{"compound": "(100) face of silicon, 2×1 reconstructed and covered with one hydrogen per dimer atom, after gaining 5.1 HCl units per square nanometer", "system": "recoil ejection of SiH3 from the surface, 4.047 eV of recoil energy imparted along the outward normal to the entire SiH3 moiety, attached via 1 Si–Si bond with its Si lying 2.39 Å beneath the topmost atom, 1.18 nm² simulation cell, 0 K, single run", "method": "r²SCAN molecular dynamics", "SiH3 height at 195.81 fs relative to its initial position [Å]": 3.50, "SiH3 height at 241.3 fs relative to its initial position [Å]": 4.02, "SiH3 height at 280.9 fs relative to its initial position [Å]": 4.51}